Mo3NP in Cmcm | MACE-MPA-0 (machine-learned potential) | volume per atom 12 Å3/atom
CoRh₂Pd₂ in I4/mmm | MACE-MPA-0 (machine-learned potential) | volume per atom 14 Å3/atom